Computed values

Si0.5Ge0.5(100)-(2×1), with one H on each dimer atom, then modified (added HCl: 4.9 per nm²), recoil ejection of SiHCl2 from the surface, kick along the outward normal to the group SiHCl2 as a whole, which has 1 Si-Ge bond to the surface and whose Si lies 2.42 Å below the highest atom, 1.22 nm² cell at 0 K, one trajectory after a recoil of 2.918 eV / r²SCAN molecular dynamics (remark: may be off, as the trajectory didn't conserve energy well) / kinetic energy of the SiHCl2 along the normal (at 22.79 fs) 2.40 eV / kinetic energy of the SiHCl2 along the normal (at 49.19 fs) 1.56 eV / kinetic energy of the SiHCl2 along the normal (at 82.19 fs) 0.80 eV / kinetic energy of the SiHCl2 along the normal (at 132.79 fs) 0.28 eV / kinetic energy of the SiHCl2 along the normal (at 220.79 fs) 0.11 eV / kinetic energy of the SiHCl2 along the normal (at 352.79 fs) 0.05 eV